PBEsol on HSE06 geometries gives a Fe dopant on a Ga site paired with a Li dopant on a Ga site in wurtzite gallium nitride (charge -2, spin 5/2, about Cs symmetry, nucleus: Ga with 4 N at 1.93 to 1.96 Å, 3.18 Å from the atom with the most spin, mean of 2 alike) an e²qQ/h for ⁶⁹Ga of -6.09 MHz and an integrated spin magnetization in the atom's Voronoi volume of 0.013 electrons.